- amorphous Si2N2O, reaction Si-N + HCl → Si-Cl + H-N of one molecule with one Si-N bond, at one 1.72 Å bond picked as typical, with the attacked Si bonded to 4 N, and the leaving N to 3 Si at angles of 118° and 128° to the bond, in the product: r2SCAN+rVV10 (remark: a learned potential made the glass; other bonds change too; the molecule splits at another bond first; the attacked bond doesn't fully break) net atomic charge on the attacked Si (Bader) 3.06 e, net Bader charge on the departing N -2.04 e, Bader charge of the chlorine from the molecule -0.78 e, Bader charge on the transferred H atom 0.48 e
- Si(111)-2×2 with adatoms plus rest atoms, clean, reacted BCl3 (split into BCl2 (on Si) and Cl (on Si)), surface coverage 0.65 nm⁻²: r2SCAN on r2SCAN+rVV10 geometries (remark: the real surface's full reconstruction is left out; other products may be lower) ΔVL on adsorption with respect to the adsorbate-free substrate 0.12 eV
- tetragonal SnO2 (space group P42/mnm, no. 136), mode I cleavage on (100), rutile-type, interlayer spacing 0.53 Å at the cleavage plane, O as the top layer of each surface: r2SCAN rigid decohesion energy at an opening of 0.15 Å 0.134 J m-2, rigid decohesion energy at an opening of 0.3 Å 0.448 J m-2, rigid decohesion energy at an opening of 0.45 Å 0.843 J m-2, rigid decohesion energy at an opening of 0.49 Å 0.953 J m-2, rigid decohesion energy at an opening of 0.6 Å 1.253 J m-2, rigid decohesion energy at an opening of 0.8 Å 1.757 J m-2
- amorphous 5:1:6 indium-gallium-zinc oxide, In atom (bonded to 5 O and 1 H; to 6 O without the defect; 1.84 Å from the defect) at an O vacancy with one H 2.7 Å away (charge -1; as H on metal; the missing O was bonded to 1 In and 3 Zn; the metals nearest to the vacant site are Zn at 1.6 Å, Zn at 1.8 Å, In at 2.0 Å, Zn at 2.2 Å and Zn at 3.1 Å): r2SCAN (remark: such values missed their lab check, which had only other elements; a learned potential made the glass; it may ionize in a larger cell; metals trap two of the electrons, and in HSE06 such forms are almost never as stable as charge +1) ¹¹⁵In NMR quadrupolar coupling parameter C_Q 115 MHz, asymmetry parameter η of the electric field gradient tensor 0.63
- reaction WO2Cl2* → WOCl2* + O* on Si-terminated tetragonal WSi2(112) precovered with 4.8 CH3 per nm², supercell area of 1.24 nm²: harmonic transition-state theory on RPBE//rev-vdW-DF2 (remark: the saddle has no imaginary mode on a rigid slab; the surface itself rearranges; the layer rearranges into a higher form than its reference, and a lower one may exist; may be too fast, as any rise to the separated fragments isn't counted) log10 γ (reaction probability per gas-phase collision with the surface, no blocking by the layer, 300 °C) -19.0
- the aqueous cleavage of the Si-O bond of Si(OH)-O at a corner of the cube Si8O12, whose other corners bear H (a cluster model of SiO2) by F⁻, 3 further explicit waters, etchant at 1 mol/L, associative path: B3LYP-D4/C-PCM (remark: this method missed its lab check) Gibbs energy change at 25 °C on going from the structure at the foot of the ωB97M-V barrier to the one at its top 70.2 kJ/mol
- amorphous 1:1:4 indium-gallium-zinc oxide, Zn atom (bonded to 5 O; to 4 O without the defect; 2.46 Å from the defect) at interstitial H (charge -1; as a hydroxyl; nearest metals Zn at 2.5 Å, Zn at 2.5 Å, In at 2.7 Å, Zn at 2.7 Å and Zn at 2.8 Å): r2SCAN (remark: such values missed their lab check; a learned potential made the glass; metals trap two of the electrons, and in HSE06 such forms are almost never as stable as charge +1; includes a lasting rearrangement of the glass) ⁶⁷Zn C_Q 5.4 MHz, asymmetry parameter η of the electric field gradient tensor 0.41
- amorphous SiOₓ with x = 1.75 (modelled as Si40O70), reaction Si-O + H2 → Si-H + H-O of one molecule with one Si-O bond, at one 1.65 Å bond picked for a low transition state, with the attacked Si bonded to 2 O and 2 Si, and the leaving O to 2 Si at an angle of 146° to the bond: PBE0-D3(BJ) on r2SCAN+rVV10 geometries (remark: not checked against measurements; the glass is a bond-switching model) encounter complex energy relative to the infinitely separated molecule and glass -0.12 eV
- Ag at the coincidence interface of Mo(110) with N-terminated TiN(111), one solute atom per 0.98 nm², matched at 14:13 surface cells, rotated by 0.8°, TiN strained by 0.2% and -2.7%: RPBE (remark: the same calculation in r2SCAN missed its lab check; an idealized interface, with no sites tried inside the TiN; the fracture surfaces are metastable) Δ(2γ_int) per solute atom in the Rice-Wang model, solute on the Mo fracture surface (negative = embrittling) -1.88 eV
- hexagonal Ru (space group P63/mmc, no. 194), isotropic in-plane tensile strain, (11-20) orientation, out-of-plane lattice spacing optimized: r2SCAN (remark: past the first instability in r2SCAN) ε_⊥ at biaxial strain ε_∥ = 8% -3.8 %, ε_⊥ at biaxial strain ε_∥ = 10% -4.6 %, ε_⊥ at biaxial strain ε_∥ = 12% -5.5 %, ε_⊥ at biaxial strain ε_∥ = 14% -6.6 %, ε_⊥ at biaxial strain ε_∥ = 15% -7.2 %, ε_⊥ at biaxial strain ε_∥ = 16% -9.4 %
- hydroxylated m-HfO2(-111) surface (OH coverage: 2.3 nm⁻² terminal, 2.3 nm⁻² bridging), band of the rock of CH2 bonded to Al and C (mixed with the Al-C stretch of CH2 bonded to Al and C; the lower in wavenumber of 2 such; one mode per cell) at the reacting site after the step O-H* + AlEt3 → O-AlEt2* + C2H6, 1.3 nm² surface cell: PBEsol (remark: such values missed their lab check in r2SCAN+rVV10; the product may have lower forms) harmonic vibrational frequency 534 cm^-1
- amorphous In-Ga oxide (In:Ga = 2:1), O atom (bonded to 2 In and 1 Ga; 3.58 Å from the defect) at an O vacancy with one H 4.4 Å away (charge +1; as H on metal; the missing O was bonded to 1 In and 2 Ga; the metals nearest to the vacant site are Ga at 2.1 Å, Ga at 2.5 Å, In at 2.7 Å, In at 3.1 Å and Ga at 3.2 Å): r2SCAN (remark: not checked against measurements; a learned potential made the glass; without the cell's charged background, about 0.2 eV higher per unit of positive charge; with the core hole its sign may differ) O 1s binding energy shift in the initial-state approximation, relative to the O mean in the pristine film -0.45 eV, ΔE_B(O 1s, initial state) with respect to the same site in the defect-free cell 0.06 eV
- amorphous 3:1:2 indium-gallium-zinc oxide, O atom (bonded to 2 In, 1 Ga and 1 Zn; to 1 In, 1 Ga and 1 Zn without the defect; 3.19 Å from the defect) at interstitial H (charge +1; as a hydroxyl; nearest metals Ga at 2.3 Å, In at 2.7 Å, In at 2.7 Å, In at 2.9 Å and In at 2.9 Å): r2SCAN (remark: not checked against measurements; a learned potential made the glass; includes a lasting rearrangement of the glass; without the cell's charged background, about 0.2 eV higher per unit of positive charge; with the core hole its sign may differ) O 1s binding energy shift in the initial-state approximation, relative to the O mean in the pristine film -0.34 eV, ΔE_B(O 1s, initial state) with respect to the same site in the defect-free cell -0.11 eV
- reaction AlCpI* → Al(Cp)* + I* on Al-terminated Ni2Al3(10-11): r2SCAN+rVV10//rev-vdW-DF2 (remark: the same calculation in rev-vdW-DF2 missed its lab check) activation barrier relative to the adsorbed reactant 0.10 eV
- pristine Ge(100) in the p(2×2) buckled-dimer reconstruction after an uptake of 1.6 O atoms nm⁻², recoil ejection of GeO from the surface, GeO kicked as a unit along the outward surface normal, shared ligands included, bound by 3 Ge-Ge, 1 Ge-O and 1 O-Ge bonds, Ge 0.82 Å below the topmost atom, 1.28 nm² supercell, T = 0 K: RPBE on r2SCAN geometries (remark: the same calculation in r2SCAN missed its lab check on differences between elements' cohesive energies) energy cost of removing a neutral GeO group with both fragment and surface held rigid 3.76 eV
- the aqueous cleavage of the In-P bond of In(OH)2(H2O)-PH2 (a cluster model of InP) by acid hydrolysis with H3O⁺, 6 further explicit waters, etchant at 1 mol/L, hydrolysis: ωB97M-V/SMD//B3LYP-D4 (remark: this method missed its lab check; the change with temperature is unreliable; the metal has fewer neighbors than in many solids, so may react far more easily than its film; the metal may hold too few waters; ωB97M-V's barriers on metals are below measured ones) ΔG‡(80 °C, largest rise from reactants or any earlier minimum) 89.0 kJ/mol, log10 of the Eyring rate constant per bond (s⁻¹) at 80 °C and 1 M etchant -0.3, ΔG‡(160 °C, largest rise from reactants or any earlier minimum) 90.6 kJ/mol, log10 of the Eyring rate constant per bond (s⁻¹) at 160 °C and 1 M etchant 2.0
- adsorbed SiCl4 on the Ni-terminated δ-phase Ni2Si(100) slab (lattice parameters b < a < c) with a preadsorbed CO coverage of 5.7 nm⁻², supercell area of 1.05 nm²: rev-vdW-DF2 net adsorbate charge (Bader partitioning of the electron density) 0.01 e, adsorption-induced work function change -0.29 eV, highest-frequency harmonic mode of the adsorbate 601 cm^-1
- corundum (Al2O3), defect pair of a C-for-O substitution and a Ca-for-Al substitution, charge -1, spin 1, about C1 symmetry, nucleus: Al with 5 O at 1.85 to 1.98 Å and 1 C at 2.08 Å, 2.08 Å from the atom with the most spin: DD-PBE0 on HSE06 geometries ²⁷Al nuclear quadrupole coupling constant (NQCC) -3.43 MHz, atomic spin population (Voronoi partitioning) 0.064 electrons
- adsorbate-free Ta(110) surface, ordered monolayer of the alcohol C12H26O (R-OH → RO* + ½ H2, R = dodecyl), 5.21 molecules/nm², 2 per cell: r2SCAN+rVV10 on rev-vdW-DF2 geometries (remark: this kind of calculation missed its lab check; such changes were mostly too negative) ΔWF upon coating -2.72 eV
- the reactant complex of the gas-phase reaction Hf(CH3)2Cp2 + HOSiH2OSiH2OH → Hf(OSiH2OSiH2OH)(CH3)2Cp + CpH, singlet; path: direct proton transfer from the second OH; second reactant: a molecular model of a pair of neighbouring silanols; surface modeled: silica: ωB97X-D3(BJ) bond order (Mayer) of the H–C bond formed on going from reactants to products 0.00, r(H–O) for the bond made in the reaction 2.07 Å, bond order (Mayer) of the H–O bond formed on going from reactants to products 0.04
- the reaction cyclo[CH(CH2CH3)CH2CH2CH2CH2]* → cyclo[C(CH2CH3)CH2CH2CH2CH2]* + H* on Rh(100): harmonic transition-state theory on RPBE//rev-vdW-DF2 (remark: the reactant is unbound in this method, so this means little) decadic logarithm of the forward rate coefficient in s⁻¹ at 200 °C 2.4, decadic logarithm of the forward rate coefficient in s⁻¹ at 300 °C 4.2, decadic logarithm of the forward rate coefficient in s⁻¹ at 400 °C 5.4
- the reaction NH* → H* + N* on Si-terminated HfSi(210) (axes b < c < a): rev-vdW-DF2 stretched N-H bond length in the TS geometry (bond breaking) 1.53 Å, magnitude of the imaginary frequency at the transition state in the rigid-slab approximation 1367 cm^-1, Bader charge on the adsorbate in the transition state (net) -1.77 e, change in forward activation energy on including zero-point energy -0.17 eV
- Si0.5Ge0.5(100)-(2×1), one H per dimer atom, with 3.3 HCl nm⁻² adsorbed, 1.23 nm² supercell: r2SCAN+rVV10 (remark: a rebuilt layer, which a real surface needn't reach; from a provisional projection; one random arrangement of the alloy) ⟨ICOHP⟩ of H–Si bonds, added H bound to 1 Si -6.10 eV, ICOBI bond index of the H–Si bonds, averaged over added H with Si coordination number 1 0.92
- the gas-phase protolysis TaCp(CO)4 + N2H4 → Ta(NH2NH)(CO)4 + CpH: transition-state theory with Eckart tunneling on ωB97M-V//ωB97X-D3(BJ) (remark: this method missed its lab check on rates) log10(k_∞/cm³ molecule⁻¹ s⁻¹) at 100 °C -34.8, log10(k_∞/cm³ molecule⁻¹ s⁻¹) at 200 °C -30.7, log10(k_∞/cm³ molecule⁻¹ s⁻¹) at 300 °C -27.9, log10(k_∞/cm³ molecule⁻¹ s⁻¹) at 400 °C -26.0